Computed values

r2SCAN+rVV10//rev-vdW-DF2 predicts that the surface reaction cyclo[CCCH<sub>2</sub>CHCHCHCHCH](ads) → cyclo[CCCHCHCHCHCHCH](ads) + H(ads) on IrSi(011) (Si termination, b < a < c setting) (remark: not checked against measurements) has a surface reaction energy ΔE, each adsorbate in its own cell of 0.28 eV.
r2SCAN+rVV10 gives wurtzite GaN alloyed with Sc at 25% of cation sites, with Sc filling contiguous (0001) planes in turn (stress-free, Ga36Sc12N48 cell) a CN_eff(Sc) of 3.9, a d<sub>mean</sub>(Sc), bond length of 2.040 Å, a CN_eff(Ga) of 4.0, a d<sub>mean</sub>(Ga), bond length of 1.966 Å, a CN_eff(N) of 4.0 and a d<sub>mean</sub>(N), bond length of 1.982 Å.
r2SCAN predicts that the B–Hf complex (BSi–HfSi) in beta-Si<sub>3</sub>N<sub>4</sub> (charge 0, C1 but nearly Cs symmetry, local vibrational mode: the highest of 3, mostly of atoms other than the defect's B, in a phonon gap) has a fraction of the mode's kinetic energy on one N atom 1.70 Å from the defect B atom of 0.53, a mode kinetic energy fraction on N at 1.57 Å from the defect B atom (higher value of 2 such neighbors) of 0.08, a normalised kinetic energy distribution (KED) weight of the Si atom contributing more to the mode out of 2 nearby of 0.07, a normalised kinetic energy distribution (KED) weight of the Si atom contributing less to the mode out of 2 nearby of 0.07 and a mode kinetic energy fraction on N at 1.57 Å from the defect B atom (lower value of 2 such neighbors) of 0.07.
ωB97M-V//ωB97X-D3(BJ) gives the gas-phase dissociative electron attachment e⁻ + HfCpF2 → HfF2 + Cp⁻ (remark: not checked against measurements; the spin-orbit correction may lower a closed shell slightly too much) a thermodynamic threshold energy at 0 K of 2.46 eV.
r2SCAN+rVV10 predicts that a free-standing (201) film of 7 cation layers cut from antipolar orthorhombic (Pbca) ZrO2 (indexed on a 10.1 × 5.3 × 5.1 Å cell, bare) (remark: this method missed its lab check) has a Δd_1,2/d<sub>bulk</sub> (cation layers counted from the surface, average of both surfaces) of -4.6 %, a Δd_2,3/d<sub>bulk</sub> (cation layers counted from the surface, average of both surfaces) of -0.2 % and a Δd_3,4/d<sub>bulk</sub> (cation layers counted from the surface, average of both surfaces) of -0.6 %.
ωB97M-V//ωB97X-D3(BJ) predicts that gaseous CCl2Br2 (name: dibromodichloromethane) has an IP_vert of 10.54 eV.
PBE0-D3(BJ)/SMD//B3LYP-D4 predicts that F⁻ attack on a Ge(OH)<sub>3</sub>-SiH<sub>3</sub> cluster representing SiGe with Ge–Si bond rupture in aqueous medium (3 further explicit waters, etchant at 1 mol/L, associative path) (remark: this method missed its lab check; the change with temperature is unreliable; ωB97M-V's barriers for Ge and SiGe are far above those from measured etch rates) has a log₁₀(k<sub>TST</sub>/s⁻¹) per bond (80 °C, [etchant] = 1 M) of -9.3.
r2SCAN predicts that an O atom (bonded to 1 In, 1 Ga and 1 Zn; to 1 In, 1 Ga and 2 Zn without the defect; 2.81 Å from the defect) at interstitial H (charge -1; as H on metal; nearest metals Ga at 1.6 Å, In at 2.5 Å, In at 2.5 Å, Zn at 2.6 Å and Ga at 2.6 Å) in low-density non-crystalline InGaZnO<sub>4</sub> (mass density 5.53 g/cm³) (remark: not checked against measurements; a learned potential made the glass; usually not the lowest form at this charge; without the cell's charged background, about 0.2 eV higher per unit of positive charge; with the core hole its sign may differ) has an initial-state oxygen 1s core-electron binding energy minus its mean value in the film without defects of -0.28 eV and an initial-state O 1s core-level binding energy shift relative to the same atom in the defect-free structure of -0.46 eV.
PBE0-D3(BJ) gives the gas-phase reaction Ge(OiPr)4 + NH3 → Ge(NH2)(OiPr)3 + iPrOH (remark: not checked against measurements; the barrier from the reactants' complex may be much higher) a single-step enthalpy barrier at 298 K from separated reactants of 64.5 kJ mol⁻¹ and an activation entropy at 298 K and 1 bar for a single step, relative to separated reactants of -166 J/(mol K).
LDA predicts that 2D GeS (monolayer, SnS prototype) (at +4% strain along the zigzag axis with the other axis held, in a form with the cell's two metals shifted opposite ways, on the polar form's lattice) (remark: not checked against measurements) has an energy relative to the polar phase of 77.17 meV per 4-atom cell.
ωB97M-V//ωB97X-D3(BJ) predicts that gaseous IrMe(CO)2 (name: dicarbonyl(methyl)iridium) has an Ir 5d AO contribution to the ionized MO (vertical ionization) of 75 %, an Ir 6s AO contribution to the ionized MO (vertical ionization) of 19 %, a C 2p AO contribution to the ionized MO (vertical ionization) of 5 % and a √⟨r²⟩ of the orbital emptied upon vertical ionization of 1.3 Å.
LDA gives B3-type GaN with cation-site occupancies of 16.7% Be and 16.7% Sn (stress-free, one quasi-random Ga32Be8Sn8N48 cell) (remark: not checked against measurements) a ΔE relative to wurtzite of -8.6 meV per formula unit.
ωB97M(2)//PBE0-D3(BJ) gives the gas-phase reaction [GaEt3]2 → 2 GaEt3 (remark: the dimer is a loose pair) an enthalpy change of dissociation at 298 K of 25.7 kJ mol⁻¹.
r2SCAN+rVV10 gives the reaction Si-O + HF → Si-F + H-O of one molecule with one Si-O bond in fluorinated silicate glass (SiOF) containing 7 at.% F (Si<sub>36</sub>F<sub>8</sub>O<sub>68</sub> cell) (at one 1.62 Å bond picked for a low transition state, with the attacked Si bonded to 1 F and 3 O, and the leaving O to 2 Si at an angle of 122° to the bond, before the molecule comes) (remark: the glass is a bond-switching model) a Bader charge on Si at the site of attack of 3.27 e and a net Bader charge on the departing O of -1.62 e.
HSE06 predicts that missing O atom near the interface of amorphous HfO<sub>2</sub> with amorphous In<sub>3</sub>GaZn<sub>2</sub>O<sub>8</sub> (0.4 Å into the amorphous HfO2 from interface 1, at a site bonded to 2 Hf + 1 In + 1 Zn) (remark: one site in one model; a metastable level; this method missed its lab check) has a (+1/0) charge transition level above the VBM of amorphous In<sub>3</sub>GaZn<sub>2</sub>O<sub>8</sub> of 1.68 eV, a conduction band minimum of amorphous In<sub>3</sub>GaZn<sub>2</sub>O<sub>8</sub> minus the (+1/0) charge transition level of 0.58 eV, a (+1/0) charge transition level above the VBM of amorphous HfO<sub>2</sub> of 2.10 eV and a conduction band minimum of amorphous HfO<sub>2</sub> minus the (+1/0) charge transition level of 3.46 eV.
HISS gives missing O atom near the interface of amorphous HfO<sub>2</sub> with amorphous In<sub>2</sub>O<sub>3</sub> (0.3 Å into the amorphous In2O3 from interface 2, at a site bonded to 2 Hf + 2 In) (remark: one site in one model; shallow levels aren't counted; the defect moves or rebonds away from this site; a lower structure may be missing) a lowest-formation-energy charge state across the whole amorphous In<sub>2</sub>O<sub>3</sub> band gap of 2 e.
r2SCAN on HSE06 geometries gives an Al-for-In substitution (AlIn) in cubic In<sub>2</sub>O<sub>3</sub> (charge +1, spin 1/2, on the In site with 6 O at a mean 2.19 Å, about C2 symmetry, nucleus: In with 6 O at 2.13 to 2.25 Å, 4.21 Å from the atom with the most spin, mean of 2 alike) (remark: the isotropic part lacks core polarization) a Fermi contact hyperfine parameter a of ¹¹⁵In of -10.4 MHz and an axial hyperfine parameter b for indium-115 (with A∥ = a + 2b) of 0.34 MHz.
ωB97X-D3(BJ) gives gaseous cyclohexanone⁺ (doublet, cation of: cyclohexanone) a ZPE of 4.078 eV.
r2SCAN predicts that an In atom (bonded to 6 O; 3.65 Å from the defect) at an O vacancy holding one H (charge -1; as H on metal; the missing O was bonded to 1 In and 2 Ga; nearest metals In at 1.6 Å, Ga at 1.7 Å, Ga at 2.0 Å, Zn at 3.4 Å and In at 3.8 Å) in amorphous In-Ga-Zn oxide (In:Ga:Zn = 1:2:1) (remark: not checked against measurements; a learned potential made the glass; metals trap two of the electrons, and in HSE06 such forms are almost never as stable as charge +1; without the cell's charged background, about 0.2 eV higher per unit of positive charge; with the core hole its sign may differ) has an initial-state indium 1s core-electron binding energy minus its mean value in the film without defects of -0.03 eV and an initial-state In 1s core-level binding energy shift relative to the same atom in the defect-free structure of -0.10 eV.
binary-encounter-Bethe (BEB) theory on Hartree-Fock orbitals with an ωB97M-V threshold gives gaseous Fe(C4H6)(CO)2 (name: (butadiene)dicarbonyliron) (remark: not checked against measurements; Hartree-Fock's electronic state may differ from DFT's; a ground state's spin is unsure) a total EI cross section (8 eV) of 0.0556 Å², a total EI cross section (10 eV) of 0.592 Å², a total EI cross section (12 eV) of 1.19 Å², a total EI cross section (15 eV) of 2.26 Å², a total EI cross section (20 eV) of 4.92 Å² and a total EI cross section (30 eV) of 9.98 Å².
r2SCAN with spin–orbit coupling gives CrB-type CaSi (space group Cmcm) (remark: not checked against measurements) a specific Sharvin conductance, (001) plane of 0.302 ×10¹⁵ S/m², a specific Sharvin conductance, (100) plane of 0.229 ×10¹⁵ S/m², a specific Sharvin conductance, (010) plane of 0.160 ×10¹⁵ S/m², a specific Sharvin conductance, (110) plane of 0.228 ×10¹⁵ S/m², a specific Sharvin conductance, (101) plane of 0.279 ×10¹⁵ S/m² and a specific Sharvin conductance, (011) plane of 0.289 ×10¹⁵ S/m².
r2SCAN+rVV10 on rescaled r2SCAN geometries predicts that an interstitial H atom (H<sub>i</sub>) in OsAl (space group Pm-3m) (under 1 bar of H2, if no compound forms) (remark: not checked against measurements) has a log10 of the equilibrium concentration of dissolved H in atoms per host atom at 100 °C of -11.0, a log10 of the equilibrium concentration of dissolved H in atoms per host atom at 400 °C of -7.3 and a log10 of the equilibrium concentration of dissolved H in atoms per host atom at 800 °C of -5.7.
r2SCAN gives Si_Al at the (112)[1-10] symmetric tilt grain boundary in θ-CuAl<sub>2</sub> (substituting on the most compressed Al site, one solute atom per 0.83 nm²) (remark: not checked against measurements) an energy of the segregated solute minus that of the solute on a substitutional site in bulk CuAl<sub>2</sub> of 0.21 eV.
r2SCAN+rVV10 gives a surface O atom (bonded to H and 2 Hf; 0.3 Å below the adsorbate-free surface's top heavy atom) beside the adsorbed product of the step O-H* + RuCp2 → O-Ru(C5H5)* + CpH on monoclinic HfO<sub>2</sub>(-111) hydroxylated to 2.3 bridged and 2.3 terminal OH groups/nm² (coverage 0.76 per nm²) (remark: the product may have lower forms) a bonded O–H distance of 0.96 Å, a min. O-Hf bond distance of 2.17 Å and a longest O–Hf bond length of 2.30 Å.